crystal; symmetry; system; functional; remark; result
Ag1 In2 Na1 S4; I-4; -; DFT-HSE06; without LO-TO splitting; ω_max(Γ) 335 1/cm
Cu2 Ge1 Se3 Te1 Zn1; Cm; -; DFT-HSE06; -; calculated Eg 0.71 eV
Al1 P1 Se4; I-4; -; DFT-PBEsol; -; "D_calc 4.067 g/cm³; mean distance to the closest neighbouring atom 2.259 Å; lattice parameter along the a axis 5.784 Å; unit-cell edge length c 9.125 Å; average distance from the Se site to the atoms in its nearest-neighbour shell 2.228 Å"
Al4PAs2Sb; P-4m2; -; r2SCAN+D3(BJ); -; volume per atom 23.4 A^3/atom
Ag2 Ca4 Ir1 Rh3; Cm; -; MACE-MPA-0 (machine-learned potential); -; ΔEf -0.31 eV per atom
Hf2 Se1 Te5 Zr1; P3m1; 2 GPa; rVV10; -; DOS within ~0.2 eV of EF 0.283 states/eV per atom
As1 B2 P1; P-4m2; 12 GPa; DFT-PBEsol; -; volume per atom 11.7 A^3/atom
Ge2 V1; I4/mmm; +3.6% shear, axes [001] and [110]; WC; -; "DOS within ~0.2 eV of EF 0.439 states/eV per atom; average Fermi velocity 4.736 10⁵ m/s"
Cd1 Mg1 O3 Zn1; P-3m1; -; HSEsol; -; calculated lowest direct bandgap 2.587 eV
scheelite LuNbO4; I4_1/a; under biaxial strain of +0.5% in the (001) plane; DFT-r2SCAN; -; volume per atom 12.0 A^3/atom
Ge1 Si1 Sn2; P-4m2; -; DFT-r2SCAN; -; "lattice parameter along the a axis 4.294 Å; unit-cell edge length c 6.061 Å; D_calc 5.026 g/cm³; mean distance to the closest neighbouring atom 2.620 Å; shortest bond length from Sn to its first coordination sphere 2.613 Å; longest center-to-vertex distance in the Sn coordination polyhedron 2.643 Å"
Al2 La1 Lu1 O6; P3m1; -; MACE-MPA-0 (machine-learned potential); doubtful: the cell is unstable against strain in DFT; "arithmetic mean of the Voigt and Reuss shear moduli 23.84 GPa; E_VRH 64.83 GPa; elastic stiffness c11 203.4 GPa; elastic stiffness c12 107.8 GPa; elastic stiffness c13 45.68 GPa; elastic stiffness c33 59.86 GPa"